| Crystal | Space group | Case | Functional | Remark | Result |
|---|---|---|---|---|---|
| gaseous CuBr2 | - | name: copper dibromide | binary-encounter-Bethe (BEB) theory on Hartree-Fock orbitals with an ωB97M-V threshold | not checked against measurements; Hartree-Fock's electronic state may differ from DFT's | total electron impact ionisation cross-section at 100 eV 10.3 Å²; total electron impact ionisation cross-section at 200 eV 8.06 Å²; total electron impact ionisation cross-section at 500 eV 4.80 Å²; total electron impact ionisation cross-section at 1000 eV 2.97 Å² |
| reaction 2 Co(acac)3(g) + 9 Al(N(CH3)2)3(g) → Co2Al9(s) + 6 CH3CHCH2(g) + 15 CH3NCH2(g) + 6 C2H4(g) + 12 HCN(g) + 12 CO(g) + 57/2 H2(g) | - | acac: acetylacetonate | optB88-vdW//rev-vdW-DF2 | this method missed its lab check, putting depositions too far uphill | ΔE_rxn (electronic) 69.03 eV; Gibbs free energy of reaction at 200 °C and 1 bar partial pressure of each gas 10.57 eV; Gibbs free energy of reaction at 300 °C and 1 bar partial pressure of each gas 0.39 eV; Gibbs free energy of reaction at 400 °C and 1 bar partial pressure of each gas -9.80 eV |
| gas-phase reaction Ru(tmm)(CO)2 + Si(OOH)(OSiH3)3 → RuH(OOSi(OSiH3)3)(tmm)(CO)2 | - | second reactant: a molecular model of a hydroperoxide; surface modeled: silica; tmm: trimethylenemethane | ωB97M-V//ωB97X-D3(BJ) | not checked against measurements | Δ‡H at 298 K (singlet PES, referenced to separated reactants) 52.0 kJ/mol |
| OH-terminated a-SiO2, 4.1 OH/nm² | - | etch step (*O)SiF3 + H2O(g) → *OH + SiF3(OH)(g) (H2O breaking the last Si-O back bond; once the site has reacted with 2 HF), Si site with initial d(Si–F) = 1.56, 1.57, 1.57 Å and d(Si–O) = 1.60 Å, 1.45 nm² supercell | r2SCAN+rVV10 | not checked against measurements; one patch of a glass that a learned potential made; one site of one small amorphous model; the surface is metastable, as it has a lower form | pre-reaction adsorption energy, negative for a bound state -0.59 eV; E_rxn, isolated reactants to isolated products 0.36 eV; lowest reaction energy found among the sites, separated reactants to separated products 0.15 eV; reaction energy before product desorption, relative to the separated reactants -0.42 eV |
| gaseous Ru(CO)2(N2) | - | name: dicarbonyl(dinitrogen)ruthenium | CCSD(T)//ωB97X-D3(BJ) | not checked against measurements | vertical ionization potential 7.49 eV; IP_ad 7.41 eV; vertical electron affinity 1.21 eV; adiabatic EA 1.49 eV; anion vertical detachment energy 1.69 eV |
| clean Ru(0001) surface | - | (cyclopentadienyl)tris(dimethylamido)hafnium adsorbed on a full inhibitor layer of acetic acid (bound by AcOH → C2H3O2* + ½ H2; 7.6 per nm²), less one molecule per cell,, 1.57 nm² slab cell, gas phase at 10 Pa | transition-state theory on rev-vdW-DF2//r2SCAN+rVV10 | not checked against measurements; with estimated vibrations | log₁₀ of the equilibrium fractional surface coverage of the undissociated molecule at 250 °C, reactions excluded -10.9 |
| NiSi | Pnma | substrate-free layer, 1.17 nm thick, parallel to the (010) plane, 7-atomic-layer slab, ordered H adsorption on the top side at a coverage of 3.5 × 10¹⁴ atoms/cm², conduction along [001] at 300 K | RPBE on rescaled r2SCAN geometries | not checked against measurements | ballistic electrical conductance per unit width with a rigid -0.2 eV shift of the Fermi level 5.47 G₀/nm; ballistic electrical conductance per unit width with a rigid -0.1 eV shift of the Fermi level 5.43 G₀/nm; ballistic electrical conductance per unit width with a rigid +0.1 eV shift of the Fermi level 5.53 G₀/nm; ballistic electrical conductance per unit width with a rigid +0.2 eV shift of the Fermi level 4.91 G₀/nm |
| a free-standing (100) film of 8 cation layers cut from tetragonal (P42/nmc) HfO2 | - | indexed on a 3.6 × 3.6 × 5.2 Å cell, in-plane lattice relaxed, with areas as cut, bare | r2SCAN+rVV10 | not checked against measurements; the film left that phase as it relaxed, and what it became depends on the search | slab energy in excess of the bulk crystal divided by the total area of both surfaces 1.147 J m⁻²; E_rel (reference: bulk monoclinic P21/c) 456.8 meV per cation; magnitude of the vacuum potential step across the slab 0.00 eV |
| solid Hf(C5Me5)(C9H13N2)(Me)2 (C9H13N2 has SMILES CC(C)(C)N=Cc1ccc[n-]1) | - | molecular crystal, space group P21/c, 4 formula units per primitive cell | rev-vdW-DF2 | this method missed its lab check on differences between like compounds; this functional's sublimation energies depend on the pseudopotentials | magnitude of the static lattice energy (vibrations neglected) 136.4 kJ/mol; ΔH_subl at 298 K (est., static energy less 2RT) 131.5 kJ/mol; ΔE (crystal → unrelaxed gas-phase molecules) 139.6 kJ/mol; intramolecular energy change on going from the crystal conformation to the relaxed gas-phase conformation -3.2 kJ/mol |
| Rh | Fm-3m | randomly placed P atoms on Rh sites, 2.9 per 100 lattice sites, atoms at rest, averaged over directions | LDA + Kubo-Greenwood on PBEsol geometries | not checked against measurements | residual resistivity ρ0 11.7 μΩ cm; ratio of residual resistivity ρ0 to defect content 4.1 μΩ cm per % of sites |
| the gas-phase reaction Ti(OiPr)4 + SiH4 → TiH(OiPr)3 + SiH3(OiPr) | - | - | PBE0-D3(BJ) | - | absolute value of the TS imaginary frequency 211 1/cm; r‡(Si···H), breaking 1.607 angstrom; r‡(Ti···O), breaking 2.003 angstrom; Ti···H separation in the TS structure for the nascent bond 1.943 angstrom; O···Si separation in the TS structure for the nascent bond 1.842 angstrom |
| zinc-blende GaAs | - | W_i defect, most favourable atomic arrangement for each defect charge | DD-r2SCAN | - | relaxation volume in charge state +2 with the Fermi level at the valence band maximum 12.9 Å3; relaxation volume (charge state +2, electron reservoir at the CBM) 49.4 Å3; slope of defect formation energy vs. (001) biaxial tensile strain, charge state +2, Fermi level at VBM -69 meV/%; lowest slope of formation energy vs. tensile strain among defect orientations, uniaxial stress along [110], charge +2, Fermi level at the valence band maximum -39 meV/%; maximum strain derivative of the defect formation energy over orientations, uniaxial tension along [110], charge state +2, Fermi level at the VBM -29 meV/% |
| Sn-O scission by HCl(aq) in Sn(CH3)(OH)2-OSn(OH)2CH3 (Sn-oxo resist cluster model) | - | via initial addition of the incoming ligand to the metal, 1 M etchant as a preformed complex, 3 added explicit waters | LC-ωPBE-D3(BJ)/SMD//B3LYP-D4 | this method missed its lab check; the metal has fewer neighbors than in many solids, so may react far more easily than its film; the metal may hold too few waters; ωB97M-V's barriers on metals are below measured ones; forms with a further bridge, which can be much lower, were left out | Gibbs free energy barrier at 25 °C (largest rise from the reactants or any preceding minimum) 27.9 kJ/mol; log₁₀(k_TST/s⁻¹) per bond (25 °C, [preassociated etchant] = 1 M) 7.9 |
| gas-phase reaction Ga(iPr)3 + H2O → Ga(iPr)2(OH) + C3H8 | - | - | transition-state theory on PBE0-D3(BJ) | not checked against measurements; the barrier from the reactants' complex may be much higher | log10(k_obs/s⁻¹) under pseudo-first-order conditions, 100 Pa co-reactant, 200 °C -1.4; log10(k_obs/s⁻¹) under pseudo-first-order conditions, 100 Pa co-reactant, 300 °C -0.7; log10(k_obs/s⁻¹) under pseudo-first-order conditions, 100 Pa co-reactant, 400 °C -0.2 |
| the reaction CO2* → CO* + O* on Al-terminated θ-CuAl2(001) | - | - | RPBE//rev-vdW-DF2 | the surface itself rearranges; the saddle is mainly another motion than the bond's breaking | forward activation barrier from the adsorbed reactant 0.41 eV; transition-state energy referenced to the vapor-phase reactant -0.28 eV |
| β-Si3N4(0001) with 6.0 OH and 6.0 NH per nm² | - | tricarbonyl(trimethylenemethane)ruthenium adsorbed on a full inhibitor layer of (dimethylamino)trimethylsilane (bound by SiMe3(NMe2) + H* → SiC3H9* + C2H7N; 2.0 per nm²), less one molecule per cell,, 1.50 nm² cell | transition-state theory on r2SCAN+rVV10 | not checked against measurements; the slab has a lower form; with estimated vibrations | Arrhenius Ea for molecular desorption at 250 °C 0.59 eV; log10(ν_des / s⁻¹) for desorption of the intact molecule at 250 °C 17.6; log10 of the molecular desorption rate constant in s⁻¹ at 150 °C 10.5; log10 of the molecular desorption rate constant in s⁻¹ at 250 °C 11.9; log10 of the molecular desorption rate constant in s⁻¹ at 350 °C 12.8 |